Computed values

## single oxygen atom substituted into the ruthenium lattice 4.6 Å beneath the (10-10) face, O displaced from the lattice site after relaxation
rev-vdW-DF2 results
height of O relative to the top atomic plane of the clean surface: -4.58 Å
off-centre displacement of the oxygen atom: 0.98 Å
d_min(O–Ru): 1.98 Å
partial charge on O from Bader analysis: -0.83 e
largest atomic displacement in the host lattice: 0.05 Å

## (Zn, Ta) co-doped SrTiO3 perovskite (1 Zn and 2 Ta on Ti sites per 8 f.u.), most stable configuration found, fully relaxed, P1 symmetry, pseudocubic a ≤ b ≤ c
r²SCAN+rVV10 results
remark: not checked against measurements; the cell is polar, so this may be a frozen ferroelectric's response; its symmetry isn't settled; omits the quantum motion that keeps real SrTiO3 non-polar; includes local shifts around the defects
ionic polarization P_ion (nominal charges): 8.4 μC/cm²